Computed values

We ran B2GP-PLYP-D3(BJ)//ωB97X-D3(BJ) on the gas-phase dissociative ionization e⁻ + CdO → Cd⁺ + O + 2 e⁻ (remark: not checked against measurements; the neutral has a lower form) and found that its thermochemical threshold Eth(0 K) is 9.47 eV.